When Gd3 Na1 O14 Sb2 Ti2 (C2/m) is calculated with DFT (r2SCAN), the minimum Ti–O interatomic distance is 1.93 angstrom, the minimum Sb–O interatomic distance is 1.96 angstrom, the minimum Gd–O interatomic distance is 2.20 angstrom and the minimum Na–O interatomic distance is 2.28 angstrom.

When Al1 Co3 U2 (P63/mmc) is calculated with DFT (r2SCAN), the stiffness matrix element C11 is 233 GPa, the stiffness matrix element C12 is 64.1 GPa, the stiffness matrix element C13 is 111 GPa, the stiffness matrix element C33 is 326 GPa and the stiffness matrix element C44 is 33.5 GPa.

We ran r2SCAN+rVV10 shifted to the HSE06 gap on CH5N5O (Fdd2) and found that its index of refraction along a at a wavelength of 589 nm is 1.70, its index of refraction for b-polarized light (589 nm) is 1.78 and its refractive index along the c axis at 589 nm is 1.57.

We ran r2SCAN+rVV10 on Cl8 Ga1 Tl5 (F-43m) and found that its average volume of thallium atoms by Bader partitioning is 33.9 Å^3, its average volume of gallium atoms by Bader partitioning is 11.0 Å^3 and its average volume of chlorine atoms by Bader partitioning is 35.1 Å^3.

When Co2 Cu1 O4 (Cm) is calculated with r2SCAN+U, the mean atomic volume is 9.5 Å^3/atom.

When As1 F10 H1 Pb2 (P-1) is calculated with r2SCAN+rVV10, the zz component of the Pb electric-field-gradient tensor in its principal axis system is -18.3 ×10²¹ V/m², the electric field gradient asymmetry η at the lead nucleus is 0.65, the zz component of the As electric-field-gradient tensor in its principal axis system is 0.81 ×10²¹ V/m², the electric field gradient asymmetry η at the arsenic nucleus is 0.78, the magnitude of e²qQ/h at the As site is 6.07 MHz and the maximum arsenic nuclear quadrupole resonance (NQR) frequency is 3.33 MHz.

We ran DFT (r2SCAN) on As2 Mn1 Ti1 (P-3m1) and found that its μ0M is 0.70 T and its DOS spin polarization at EF is -1 %.

When Ba4 O10 Ti3 (Fmm2) is calculated with hybrid DFT (HSE06), the calculated Eg is 3.84 eV.

When CsCl-type LiHg (Pm-3m) is calculated with DFT (r2SCAN), the avg. Bader charge (Li) is 0.87 e and the avg. Bader charge (Hg) is -0.87 e.

When β-HgS (F-43m) is calculated with HSE06 with spin–orbit coupling, the me* (DOS) is 0.047 m0, the conduction band effective density of states Nc at 300 K is 2.5e+17 cm^-3, the hole eff. mass is 0.71 m0, the hole DOS effective mass is 1.1 m0 and the NV (300 K) is 2.8e+19 cm^-3.

When Gd1 K1 O7 Ta2 (P4/mmm) is calculated with DFT (r2SCAN), the zz component of the K electric-field-gradient tensor in its principal axis system is 0.99 ×10²¹ V/m², the electric field gradient asymmetry η at the potassium nucleus is 0.00, the magnitude of e²qQ/h at the K site is 1.44 MHz, the maximum potassium nuclear quadrupole resonance (NQR) frequency is 0.722 MHz, the zz component of the Gd electric-field-gradient tensor in its principal axis system is 4.59 ×10²¹ V/m² and the electric field gradient asymmetry η at the gadolinium nucleus is 0.00.

We ran DFT (r2SCAN) on Ni1 S1 Sb1 (Pmn21) and found that its μ0M is 0.10 T and its DOS spin polarization at EF is -22 %.

We ran r2SCAN with spin–orbit coupling on As1 F1 Sr1 Zn1 (P4/nmm) and found that its spin-splitting energy ΔE (VB) is 0.00 meV, its valence-band spin-splitting constant is 0.00 eV Å, its SOC-induced conduction-band spin splitting is 0.00 meV and its k-linear conduction-band spin-splitting coefficient is 0.00 eV Å.

When Ga1 Rh1 Y1 (Pnma) is calculated with DFT (r2SCAN), the reflectivity for light of wavelength 450 nm is 52 %, the reflectivity for light of wavelength 550 nm is 52 %, the reflectivity for light of wavelength 633 nm is 54 % and the reflectivity for light of wavelength 650 nm is 55 %.

When Bi6Zn2Ru8O27 (C2) is calculated with DFT (r2SCAN), the minimum Ru–O interatomic distance is 1.93 angstrom, the minimum Zn–O interatomic distance is 1.99 angstrom and the minimum Bi–O interatomic distance is 2.12 angstrom.

When Ba1 Ho1 I1 O6 (P312) is calculated with DFT (r2SCAN) (remark: 4f levels left out), the hull distance is 0.0 meV/atom, the density is 5.78 g/cm^3 and the energy of formation including the spin-orbit interaction is -2.079 eV per atom.

When Ca1 Ga2 Pt1 (Cmcm) is calculated with DFT (r2SCAN), the wavelength of the dip in reflectivity is 480 nm and the reflectivity at the dip is 49 %.

We ran DFT (r2SCAN) on Ba1 In2 Sn2 Sr1 (P63/mmc) and found that its avg. Bader charge (Ba) is 1.18 e, its avg. Bader charge (Sr) is 1.40 e, its avg. Bader charge (In) is -0.32 e and its avg. Bader charge (Sn) is -0.97 e.

We ran r2SCAN+rVV10 shifted to the HSE06 gap on Dy1 K1 S2 (R-3m) (remark: 4f levels left out) and found that its lowest photon energy with direct absorption coefficient α_dir ≥ 1 μm⁻¹ is 3.97 eV, its calculated absorption onset energy minus bandgap is 0.76 eV, its lowest photon energy with direct absorption coefficient α_dir ≥ 10 μm⁻¹ is 4.05 eV, its coefficient of direct absorption for 589 nm light is 0.00 per μm and its photovoltaic efficiency limit of a 0.5 μm film from direct optical transitions is 0.0 %.

We ran DFT (r2SCAN) on NaGaSbH (P3m1) and found that its formation energy from the elements is -0.32 eV per atom.

We ran r2SCAN+rVV10 on Ag3 K2 P2 Rb1 (R-3m) and found that its average volume of rubidium atoms by Bader partitioning is 29.0 Å^3, its average volume of potassium atoms by Bader partitioning is 21.0 Å^3, its average volume of silver atoms by Bader partitioning is 24.4 Å^3 and its average volume of phosphorus atoms by Bader partitioning is 32.6 Å^3.

When Li3 Nb6 O11 (P-3m1) is calculated with DFT (r2SCAN), the local magnetic moment on Nb is 0.17 μB.

When Mo1 Nb5 Ru2 (I4/mmm) is calculated with DFT (r2SCAN), the lightness (L*) is 86, the a* (CIELAB colour) is -2, the b* is 5 and the metric chroma C*ab is 6.

When Cl3 O1 Os1 (P42/mnm) is calculated with r2SCAN+rVV10, the cohesive energy per atom with spin-orbit coupling (SOC) is 3.82 eV per atom.